Calculated properties

In-Ga-Zn oxide (amorphous, 1:1:2 metal atomic ratio), Zn atom (neighbours O at 1.89, 1.95 and 1.96 Å; nearest metal Ga at 2.77 Å; 1.9 Å from the defect) at an O vacancy (charge +1; the missing O was bonded to 1 In, 1 Ga and 2 Zn; nearest metals Ga at 1.9 Å, Zn at 1.9 Å, In at 2.1 Å, Zn at 2.4 Å and In at 3.3 Å) / LAK on r2SCAN geometries (remark: a learned potential made the glass; it may ionize in a larger cell; this form is never the stable one in HSE06) / net s spin on the atom (in its PAW sphere): 0.008 electrons / net p spin on the atom (in its PAW sphere): 0.022 electrons / net d spin on the atom (in its PAW sphere): 0.018 electrons
amorphous InGaZnO4, Ga atom (bonded to 4 O; 3.72 Å from the defect) at interstitial H (charge -1; as a hydroxyl; nearest metals Ga at 2.6 Å, Zn at 2.6 Å, Zn at 2.7 Å, In at 3.0 Å and Ga at 3.2 Å) / LAK on r2SCAN geometries (remark: such values missed their lab check; a learned potential made the glass; it may ionize in a larger cell; metals trap two of the electrons, and in HSE06 such forms are almost never as stable as charge +1; includes a lasting rearrangement of the glass) / quadrupole coupling C_Q of ⁷¹Ga: 22.6 MHz
gaseous GaMe(NHtBu), name: (tert-butylamido)(methyl)gallium / binary-encounter-Bethe (BEB) theory on Hartree-Fock orbitals with an ωB97M-V threshold (remark: not checked against measurements) / total electron-impact ionization cross section at 50 eV: 17.8 Å² / total electron-impact ionization cross section at 70 eV: 18.9 Å² / total electron-impact ionization cross section at 100 eV: 18.4 Å² / total electron-impact ionization cross section at 200 eV: 14.7 Å² / total electron-impact ionization cross section at 500 eV: 8.83 Å² / total electron-impact ionization cross section at 1000 eV: 5.44 Å²
the reaction RuCl2(CO)3* + SiCl3* → RuCl(CO)3* + SiCl4* on Ru/Si-terminated CsCl-type RuSi(110) / optB88-vdW//rev-vdW-DF2 (remark: the same calculation in rev-vdW-DF2 missed its lab check; only an estimate, as no saddle converged; further bonds break past the saddle; the top lies below the separated reactants or products) / activation barrier from the separately adsorbed reactants: 0.39 eV
fluorinated monoclinic HfO₂(-111) surface at a F coverage of 18.3 nm⁻², reaction Hf(hfac)2* + 2 F* → Hf vacancy + HfF2(hfac)2(g) at a top Hf atom (originally bonded to already come out onto the surface, 6.3 Å from its site, and has 6 F), rebuilt surface structure, A_cell = 1.31 nm² / rev-vdW-DF2//r2SCAN+rVV10 (remark: not checked against measurements; crowded by its periodic images; the surface has many rebuilt forms, and lower ones may exist; the surface is metastable, as it has a lower form) / desorption energy of the etch product: 2.84 eV
Ru adatom on Cu(2 ML)/Ru(0001), pseudomorphic / r2SCAN+rVV10 (remark: the adatom is metastable, as it's lower once it enters or rearranges the surface; the added element's arrangement is assumed) / distance to the nearest Cu atom (at its lowest site): 2.35 Å / height above the clean surface's outermost atom (at its lowest site): 1.01 Å / Bader charge (at its lowest site): -0.05 e / magnitude of its Hirshfeld spin moment (at its lowest site): 2.00 μB
atomic Ir adlayer on iridium (211), 1.09 nm² surface supercell / rev-vdW-DF2 (remark: at best metastable in rev-vdW-DF2; lies above a mixture of thinner and denser layers in rev-vdW-DF2) / work function (17.4 per nm²): 5.54 eV / mean Bader charge per adsorbate (17.4 per nm²): -0.04 e
coincidence interface of Al3Sc(111) with Si-terminated 3C-SiC(111), periodic interface cell with 4:13 surface cells, 13.9° between the lattices, SiC strain 4.1% × 4.1% / r2SCAN (remark: not checked against measurements; an idealized interface; the partner is strained, as a thick film wouldn't be) / work of cleaving inside the Al3Sc, leaving its interfacial layer attached: 2.27 J/m²
Co (Fm-3m), F trapped at a vacancy, ferromagnetic / RPBE (remark: not checked against measurements) / log10 of the vacancies per host atom needed to trap half of the F (100 °C): -32.9 / log10 of the vacancies per host atom needed to trap half of the F (400 °C): -18.9 / log10 of the vacancies per host atom needed to trap half of the F (800 °C): -12.4
bare Cu(111) slab, reaction Ru(tmm)(CO)3 → Ru(tmm)(CO)2* + CO* (Ru(tmm)(CO)3 = tricarbonyl(trimethylenemethane)ruthenium) at a full inhibitor layer of hexafluoroacetylacetone (enol) (bound by Hhfac → C5HO2F6* + ½ H2; 2.7 per nm²), 1.48 nm² surface unit cell, gas-phase pressure of 10 Pa / transition-state theory on r2SCAN+rVV10 (remark: not checked against measurements; a higher saddle may lie on the way; from a constrained structure, not a true saddle; the inhibitors move aside, over an unknown barrier; with estimated vibrations) / Arrhenius activation energy of the reaction from the adsorbed state (250 °C): 1.90 eV / log10 of the prefactor of the reaction from the adsorbed state in s⁻¹ (250 °C): 13.0 / log10 of the rate constant of the reaction from the adsorbed state in s⁻¹ (250 °C): -5.3 / log10 of the forward rate per site in s⁻¹, ignoring the reverse reaction (250 °C): -15.3
HfO₂ in the polar orthorhombic Pca2_1 structure doped with Si at 3.12% of cation sites and containing uncompensated O vacancies at 1.56% of O sites, cell and ions relaxed to zero stress, single Hf₃₁SiO₆₃ SQS cell / r2SCAN+rVV10 / mean Born effective charge of Si: 4.30 e / mean Born effective charge of Hf: 5.14 e / mean Born effective charge of O: -2.60 e
the reaction CH3CH(CH3)OH* → CH3CH(CH3)O* + H* on Si-terminated C54-TiSi2(111) / harmonic transition-state theory on optB88-vdW//rev-vdW-DF2 (remark: the same calculation in rev-vdW-DF2 missed its lab check on barriers) / log10 of the forward rate constant in s⁻¹ (200 °C): 9.6 / log10 of the forward rate constant in s⁻¹ (300 °C): 10.1 / log10 of the forward rate constant in s⁻¹ (400 °C): 10.4 / log10 of the backward rate constant in s⁻¹ (300 °C, per site at unit coverages): 2.3 / log10 of the reaction probability per collision from the gas (300 °C): -1.2